Computed values

We ran r²SCAN on WRhPt [Imm2] and found that its mass per unit volume is 18.10 g/cc, its formation energy with respect to competing phases is -4 meV/atom, its cohesive energy per atom is 6.67 eV per atom and its electronic DOS g(E$_F$) is 0.53 per eV per atom.
We ran r²SCAN+rVV10 on KNaCu$_6$S$_4$ [R$\bar{3}$m] and found that its modulus of elasticity in shear is 14 GPa and its modulus of elasticity in tension is 35 GPa.
We ran r²SCAN+rVV10 on Ho$_2$Te$_3$ [Fddd] and found that its modulus of elasticity in shear is 25 GPa and its modulus of elasticity in tension is 61 GPa.
When BiGaO$_3$ [Pmc2$_1$] is calculated with r²SCAN, the modulus of elasticity in shear is 57 GPa and the modulus of elasticity in tension is 145 GPa.
When Mg2TiON2 [P-3m1] is calculated with r²SCAN, the formation enthalpy is -2.0 eV per atom.
When LiAlSi$_7$As$_2$ [P3m1] is calculated with r²SCAN, the incompressibility is 65 GPa.
When Pd4Zn2As [P4/mmm] is calculated with r²SCAN, the incompressibility is 151 GPa.
We ran r²SCAN on PtSe [P4$_2$/m] (temperature: 300) and found that its phonon thermal conductivity along the c axis at 300 K from r2SCAN Boltzmann transport calculations is 14.56 W/m·K.
We ran r²SCAN on MnFeRh$_2$ [P4/mmm] and found that its volume per atom is 14 A^3/atom.
When MgBeSi$_2$As$_4$ [I$\bar{4}$2m] is calculated with r²SCAN, the modulus of elasticity in shear is 44 GPa and the modulus of elasticity in tension is 111 GPa.
We ran Boltzmann equation in PET-MAD, on a structure that the potential relaxed and DFT didn't on Y$_2$W$_3$O$_{12}$ [C2/c] (temperature: 300) and found that its relative coherence contribution to the lattice thermal conductivity at 300 K (BTE, machine-learned potential) is 35.43 %, its relative weight of the four-phonon channel in the scattering of phonons that carry heat, from MLIP-based Boltzmann transport at 300 K is 9.8 %, its phonon mean free path at which the normalized cumulative κ$_L$ reaches 0.5 (BTE with an MLFF, T = 300 K) is 4.4 nm, its a-axis lattice thermal conductivity at 300 K (BTE, machine-learned potential) is 1.36 W/m·K, its bb component of the lattice thermal conductivity tensor at 300 K (BTE with MLIP force constants) is 1.37 W/m·K and its lattice thermal conductivity κ$_L$ in the c direction at 300 K from the phonon BTE with a machine learning interatomic potential is 1.30 W/m·K.
We ran r²SCAN, from the optical spectrum on CaHf$_3$N$_4$ [Pm$\bar{3}$m] and found that its plasma frequency ω$_p$ of the free electrons is 6.53 eV.
When RuAl3 [Pm-3m] is calculated with r²SCAN, the incompressibility is 160 GPa.
We ran r²SCAN+rVV10 on TmRhZrRuTe$_2$ [R3m] and found that its modulus of elasticity in shear is 60 GPa and its modulus of elasticity in tension is 156 GPa.
We ran r²SCAN on NaGeB$_6$ [Cmce] and found that its formation enthalpy is -0.1 eV per atom.
When ZnAl$_3$As$_3$S [Pmn2$_1$] is calculated with HSEsol, the volume per atom is 22 A^3/atom.